HCHO adspecies on the Si termination of CoSi2(111) by RPBE//rev-vdW-DF2 (remark: the same calculation in rev-vdW-DF2 missed its lab check) -> chemisorption or physisorption energy (negative if bound) -0.52 eV, formation energy relative to CH4(g), H2O(g) and H2(g) 1.85 eV
gas-phase reaction BCl2(OH) → BCl2 + OH by a collision-limit estimate on ωB97M(2)//PBE0-D3(BJ) (remark: not checked against measurements) -> upper bound on log10(k∞/s⁻¹) at 200 °C -50.1, upper bound on log10(k∞/s⁻¹) at 300 °C -38.2, upper bound on log10(k∞/s⁻¹) at 400 °C -29.8